First-principles data

intergranular diffusion of Sn along the Σ9 (221)[1-10] symmetric tilt boundary in fcc Rh / DFT-r2SCAN (remark: this method missed its lab check) / segregation energy referenced to the solute's lowest-energy site in bulk Rh (negative values favor segregation): -0.25 eV
Al hopping along the Rh/TiN coincidence interface (Rh(111) ∥ TiN(111), Ti-terminated), commensurate 16:13 interface supercell, rotated 13.9°, TiN strained -0.4%/-0.4% / DFT-PBEsol (remark: the same calculation in r2SCAN missed its lab check; an idealized interface; metastable, as the host can rebuild around the defect) / segregation energy referenced to the solute's lowest-energy site in bulk Rh (negative values favor segregation): -0.03 eV
scandium diffusion along the CSL heterointerface of Rh(111) and O-terminated low-quartz SiO2(0001), commensurate 13:4 interface supercell, rotated 13.9°, SiO2 strained -1.5%/-1.5% / DFT-PBEsol (remark: the same calculation in r2SCAN missed its lab check; an idealized interface; metastable, as the host can rebuild around the defect) / segregation energy referenced to the solute's lowest-energy site in bulk Rh (negative values favor segregation): -2.74 eV
in-plane F diffusion along the coincidence interface between Rh(111) and Si-terminated 3C-SiC(111), commensurate 4:3 interface supercell, rotated 30°, SiC strained 0.7%/0.7% / DFT-r2SCAN (remark: this method missed its lab check; an idealized interface) / segregation energy referenced to the solute's lowest-energy site in bulk Rh (negative values favor segregation): -2.29 eV